Simulation summary

When a neutral P monovacancy (VP) (site 6 of 10) in Ga10AlInP10As2 (P1) (24-atom simulation cell) is calculated with DFT-PBEsol, the mean outward relaxation of the nearest neighbours around the defect is -0.190 angstrom and the max. displacement of host atoms is 0.593 angstrom.
We ran rev-vdW-DF2 on a freestanding sheet of brucite-type H2MnO2 (thickness of 2 layers) (remark: not the ground state) and found that its valence band maximum below the vacuum level is 2.12 eV.